DFT (PBEsol) gives fluorine replacing nitrogen in alpha-GaN (uncharged defect, fluorine relaxed away from the ideal site, effectively an interstitial with an adjacent vacancy) a d(F–N) for the nearest N atom among the neighbours of F and of its original site of 2.53 Å, a stretching constant k(F–N) for the nearest N among atoms neighboring F or its starting site of 3.7 eV/Å², a F–Ga distance (4th nearest Ga among the neighbors of F and of its original site) of 2.83 Å and a F–Ga bond-stretching force constant (4th closest Ga atom among the neighbours of F and of its original site) of 1.1 eV/Å².